DFT results

rhombohedral SnSiGe$_2$ in R3m, rhombohedral, In$_{Sn}$, sublattice concentration 1/7 | DFT-PBEsol | substitution energy E$_{sub}$: 0.33 eV
monoclinic GaAlInScN$_4$ in P2/m, monoclinic | DFT-PBEsol (remark: doubtful) | one-third of the trace of the high-frequency dielectric tensor: 8.714